First-principles data

- amorphous InGaZnO₄ generated with a cooling rate of 270 K/ps, O atom (bonded to 3 In and 1 Ga; 2.91 Å from the defect) at an O vacancy (charge +2; the missing O was bonded to 2 In and 2 Zn; nearest metals In at 2.2 Å, In at 2.4 Å, Zn at 2.7 Å, Zn at 2.9 Å and Zn at 3.1 Å): DFT-r2SCAN (remark: such values missed their lab check; a learned potential made the glass) oxygen-17 quadrupolar coupling C_Q -2.95 MHz, electric field gradient asymmetry parameter 0.66